Computed values

## Sn3Pd4Ca2As (P-4m2)
r2SCAN results
product of resistivity and electron mean free path along the least favourable axis: 43.4 ×10⁻¹⁶ Ω m²

## TiGeSi (C2/c)
r2SCAN results
product of resistivity and electron mean free path along the least favourable axis: 14.6 ×10⁻¹⁶ Ω m²

## ScZrCo (Cm)
r2SCAN results
product of resistivity and electron mean free path along the least favourable axis: 31.0 ×10⁻¹⁶ Ω m²
spin polarization of the current: 26 %

## Al2ZrSc3 (P4/mmm)
r2SCAN results
product of resistivity and electron mean free path along the least favourable axis: 43.6 ×10⁻¹⁶ Ω m²